Computed values

Calculations on TlCuPdCl5 (No. 15) with r²SCAN+U+rVV10 yield a nearest neighbours (Cu–Cl) of 2.26 Å, a nearest neighbours (Pd–Cl) of 2.37 Å and a nearest neighbours (Tl–Cl) of 3.12 Å.
With r2SCAN, we obtain for Sc7Mg (I4mm) a nearest neighbours (Sc–Sc) of 3.21 Å and a nearest neighbours (Sc–Mg) of 3.22 Å.